Computed values

We ran r2SCAN+rVV10 on NbCrP3 in #12 and found that its total magnetic moment per atom is 0.0 Bohr magnetons per atom.

We ran r2SCAN+rVV10 on Mo3PN4 in #156 (remark: the magnetic order is undecided) and found that its total magnetic moment per atom is 0.0 Bohr magnetons per atom.

We ran r2SCAN on ordered Mg0.25Zn0.75O in #139 and found that its total magnetic moment per atom is 0.0 Bohr magnetons per atom.

When Fe2Ru3Al in Cmmm is calculated with r2SCAN, the total magnetic moment per atom is 0.0 Bohr magnetons per atom.

We ran r2SCAN on Sc3Rh4TiTe4 in #215 and found that its total magnetic moment per atom is 0.1 Bohr magnetons per atom.

When Y3NiHfN5 in #160 is calculated with r2SCAN (remark: the magnetic order is undecided), the total magnetic moment per atom is 0.2 Bohr magnetons per atom.

When Sr3WP4 in #12 is calculated with r2SCAN, the total magnetic moment per atom is 0.0 Bohr magnetons per atom.

We ran r2SCAN on La2NbAg in #14 and found that its total magnetic moment per atom is 0.0 Bohr magnetons per atom.

When K4Mg2OsTaO6F6 in #123 is calculated with r2SCAN, the total magnetic moment per atom is 0.0 Bohr magnetons per atom.

We ran r2SCAN on ordered FeGe0.75Si0.25 in #146 and found that its total magnetic moment per atom is 0.0 Bohr magnetons per atom.

We ran r2SCAN+rVV10 on Tl2TeO6 in #150 and found that its total magnetic moment per atom is 0.0 Bohr magnetons per atom.

When MnFe7 in Im-3m is calculated with r2SCAN, the total magnetic moment per atom is 2.8 Bohr magnetons per atom.

When BaLaSn2N3 in #12 is calculated with r2SCAN, the total magnetic moment per atom is 0.0 Bohr magnetons per atom.

When Cs4AgCu(HF2)F7 in Pmmm is calculated with r2SCAN+U+rVV10, the total magnetic moment per atom is 0.1 Bohr magnetons per atom.

When Fe15Ni17 in #166 is calculated with PBEsol, the total magnetic moment per atom is 1.5 Bohr magnetons per atom.

We ran r2SCAN on Li4O3 in R3m and found that its total magnetic moment per atom is 0.0 Bohr magnetons per atom.